Crystal, Space group, Case, Theory, Remark, Result
intermetallic Sc₄IrCoNi₂, "R3̄m, No. 166", "(112̄0) facet, 6.6 Å thick film", BLYP, doubtful: it includes the strain energy of another functional's geometry, specific surface energy 1.28 J m-2
TiSi₂ (titanium silicide), "P3₂12, No. 153", "Zn_{Si} defect, 1 of 18 replaced", SOGGA, -, N(E) within ~0.4 eV of E_F 0.493 states/eV per atom